HSE03 predicts that a sheet of PtS2 (space group P-3m1) (3 layers) has an electron affinity of 4.80 eV. hybrid DFT (HSE06) predicts that an InBNP(11-20) slab (space group R3m) (film thickness 8.5 Å) has an electron affinity of 4.32 eV.